Calculated properties

According to HSE06 on r2SCAN geometries, an H atom (nearest O at 0.995 and 2.49 Å; its O has Zn at 1.89 Å (which has 4 O), Ga at 2.03 Å (5 O), Ga at 2.29 Å (5 O)) at interstitial H (charge 0; as a hydroxyl; nearest metals Ga at 2.1 Å, Ga at 2.4 Å, Zn at 2.4 Å, Ga at 2.6 Å and Ga at 3.3 Å) in a-InGaZnO (In:Ga:Zn = 1:4:1) (remark: a learned potential made the glass; it may ionize in a larger cell; this form is never the stable one in HSE06) has an integrated s spin density within the atom's PAW sphere of -0.001 electrons.
According to DFT (r2SCAN), an O atom (neighbours Zn at 1.92 Å (which has 4 O), Zn at 2.05 Å (5 O), In at 2.10 Å (4 O), In at 2.36 Å (6 O); 2.94 Å from the defect) at an O vacancy (charge +1; the missing O was bonded to 2 In, 1 Ga and 1 Zn; nearest metals Zn at 2.2 Å, In at 2.2 Å, In at 2.4 Å, Ga at 2.8 Å and Zn at 3.2 Å) in a-InGaZnO4 (remark: a learned potential made the glass; it may ionize in a larger cell; this form is never the stable one in HSE06) has an integrated s spin density within the atom's PAW sphere of 0.007 electrons and a p-orbital spin population in the atom's PAW sphere of 0.059 electrons.
At the LAK on r2SCAN geometries level, a Zn atom (neighbours O at 1.83, 1.90 and 2.03 Å; H at 1.68 Å; nearest metal Zn at 2.71 Å; 1.68 Å from the defect) at interstitial H (charge 0; as H on metal; nearest metals Zn at 1.7 Å, Zn at 1.8 Å, Zn at 3.0 Å, Zn at 3.1 Å and Zn at 3.3 Å) in amorphous Ga-Zn oxide (Ga:Zn = 1:5) (remark: a learned potential made the glass; this form is never the stable one in HSE06) shows an integrated s spin density within the atom's PAW sphere of -0.014 electrons, a p-orbital spin population in the atom's PAW sphere of 0.010 electrons and a d contribution to the atomic spin moment inside the PAW sphere of 0.096 electrons.
According to DFT (r2SCAN), an O atom (neighbours Ga at 1.80 Å (which has 4 O), Ga at 1.98 Å (5 O), In at 2.16 Å (4 O); 3.56 Å from the defect) at an O vacancy (charge +1; the missing O was bonded to 1 In, 1 Ga and 1 Zn; nearest metals Ga at 1.7 Å, Zn at 2.0 Å, In at 2.1 Å, In at 3.2 Å and Zn at 3.5 Å) in a-InGaZnO (In:Ga:Zn = 2:3:1) (remark: a learned potential made the glass; this form is never the stable one in HSE06) has an integrated s spin density within the atom's PAW sphere of 0.004 electrons and a p-orbital spin population in the atom's PAW sphere of 0.046 electrons.